We ran GGA-PBEsol on iron at the boron position in c-BAs (charge state q = 0, spin S = 1/2) (remark: rough, as its spin state depends on the k-points) and found that its on-site force constant of Fe along the softest direction is 18.4 eV/Å², its on-site IFC of Fe (intermediate axis) is 18.4 eV/Å² and its largest eigenvalue of the on-site force-constant matrix of Fe is 23.4 eV/Å².